Simulation summary

Within r2SCAN meta-GGA, Zn5Au3La2 (space group Ibam, No. 72) is found to have a width of the hyperbolic frequency range of 0.00 eV and a mean interband ε″ (800–2500 nm) of 54.
In2ZrMg (space group Cmmm, No. 65) was studied in r2SCAN meta-GGA, where its mean interband ε″ (800–2500 nm) equals 33.
Within r2SCAN+rVV10, PaCu2Li2Te4 (space group C2/m, No. 12) is found to have a mean energy of the filled tellurium 5s states measured from the valence band edge of -11.70 eV, a number of 5p electrons per tellurium atom in filled states of 4.6 and a mean energy of the filled tellurium 5p states measured from the valence band edge of -3.28 eV.
Within r2SCAN+rVV10 shifted to the HSE06 gap, C18H54B2P2Si4 (space group P-1, No. 2) is found to have a refractive index for 589 nm light polarised at an angle of 40° to the a-axis of 1.65, a n(589 nm) at 6° from the b axis of 1.65 and a refractive index n for 589 nm light polarised at 32° to the c axis of 1.67.